Computed values

1. HfSiC2(11-20) surface (R3m), 9.9 Å film: DFT-PBEsol electron affinity 3.01 eV
2. Pd2Ni5IrSi8 (Cm): DFT-PBE (remark: doubtful: it includes the strain energy of another functional's geometry) formation energy -0.49 eV per atom
3. TiSTe (P3m1), 2D form, 2 layers: DFT (LDA) (remark: doubtful) density of states within about 0.2 eV of the Fermi level 0.397 states/eV per atom
4. tantalum pentoxide(001) surface (C2/m), 13.8 Å film: LAK ionization potential 6.72 eV
5. CoNiAs2(11-20) surface (P-3m1), 3.6 Å film: DFT-PBE surface energy 0.53 J/m²
6. In8I5Cl3, sheet: PET-OMat-S (machine-learned potential) (remark: doubtful: the cell and its end members may not have kept one structure) energy of mixing from InI and InCl as such sheets 19.57 meV/atom
7. ordered Bi2Te1.5S1.5, 2D form: PBE+rVV10L (remark: doubtful: it includes the strain energy of another functional's geometry) formation energy -0.23 eV per atom
8. CuAu-ordered In0.5Ga0.5P (P-4m2), V_In^{×}, 32-atom cell: PBE+D3 (remark: doubtful: the moment doesn't fit the electron count, so bands are partly filled on this k-mesh) net spin moment of the cell 0.804 μB, largest spin moment on one atom 0.061 μB